HP3-silicon(IV) sulfide ([110], [001] shear strain component = +3.6%) was studied in PET-MAD-S 1.6 (machine-learned potential), where its energy relative to the unstrained cell equals 3.227 meV/atom and its shear stress equals 1.278 GPa.

Mo3WTe8 [Imm2] (-1.6% uniaxial strain along [100]) was studied in r2SCAN+rVV10, where its energy relative to the unstrained cell equals 2.734 meV/atom and its uniaxial stress, positive in tension equals -2.073 GPa.

Br<sub>5</sub>Cs<sub>2</sub>Li<sub>2</sub>Na [#1] (+1.5% [100] uniaxial strain) was studied in PET-OMAD-S+D3(BJ) (machine-learned potential), where its energy relative to the unstrained cell equals 0.378 meV/atom and its uniaxial stress, positive in tension equals 0.254 GPa.

Ge<sub>4</sub>SeTe<sub>3</sub> [#6] (+0.8% [100] uniaxial strain) was studied in DFT-LDA, where its energy relative to the unstrained cell equals 0.165 meV/atom and its uniaxial stress, positive in tension equals 0.399 GPa.